First-principles data

the gas-phase protolysis Sc(Me-amd)Cp2 + HCl → Sc(Me-amd)CpCl + CpH, Me-amd: N,N'-dimethylacetamidinate by transition-state theory with Eckart tunneling on ωB97M-V//ωB97X-D3(BJ) (remark: this method missed its lab check on rates; a lower saddle may exist) => base-10 logarithm of the limiting high-pressure rate constant k_∞ in cm³ molecule⁻¹ s⁻¹ at 100 °C -19.9, base-10 logarithm of the limiting high-pressure rate constant k_∞ in cm³ molecule⁻¹ s⁻¹ at 200 °C -18.7, base-10 logarithm of the limiting high-pressure rate constant k_∞ in cm³ molecule⁻¹ s⁻¹ at 300 °C -17.8, base-10 logarithm of the limiting high-pressure rate constant k_∞ in cm³ molecule⁻¹ s⁻¹ at 400 °C -17.2
4H-SiC, vanadium-on-silicon substitution complexed with a sulfur-on-carbon substitution, ground-state structure at each charge state q by hybrid DFT (HSE06) (remark: not checked against measurements) => ΔV_rel (q = +1, E_F = E_V) 13.0 Å^3, V_rel (q = +1, E_F = CBM) 13.3 Å^3, strain derivative of the defect formation energy, dE_f/dε, for biaxial tension in the (001) plane, q = +1, E_F at the VBM -476 meV/%, strain coefficient of the formation energy for uniaxial stress along [100], tension positive, charge state q = +1, E_F = VBM -188 meV/%
H-doped α-Ga₂O₃ (R-3c) with 2.08% of the O sites substituted (1.3×10²¹ cm⁻³), periodically repeated neutral dopants, lattice constants fixed at the undoped r2SCAN values, no SOC by DFT (r2SCAN) (remark: the same calculation in HSE06 missed its lab check) => calculated ΔE_g (undoped host, same electron density, jellium background) -0.018 eV, electron optical effective mass (undoped host, same electron concentration, jellium background) 0.437 m_e, bare plasma frequency ω_p of the dopant-free host with equally many electrons in jellium 2.02 eV
α-cristobalite SiO2(101) with 4.9 single silanols per nm², reaction O-Ta(NMe2)4* + OH → O-Ta(NMe2)3(OH)* + NMe2 (ligand's substitution by a radical; following O-H* + Ta(NMe2)5 → O-Ta(NMe2)4* + HNMe2; the grafted Ta is bonded to one O of the surface), 1.63 nm² cell by rev-vdW-DF2//r²SCAN+rVV10 (remark: not checked against measurements; an electron probably moves on adsorption; the surface has already gained unpaired spins) => adsorption energy prior to reaction, negative for binding -2.84 eV